Simulation summary

When Mg₆ZnIn₃ (P2₁/m) is calculated with r2SCAN, the per-atom electron population of the occupied Zn(3d) states is 10, the barycentre of the filled part of the Zn 3d band referenced to the Fermi energy is -7.54 eV, the per-atom electron population of the occupied In(5s) states is 1.6, the barycentre of the filled part of the In 5s band referenced to the Fermi energy is -5.57 eV, the per-atom electron population of the occupied In(5p) states is 3.2 and the barycentre of the filled part of the In 5p band referenced to the Fermi energy is -2.95 eV.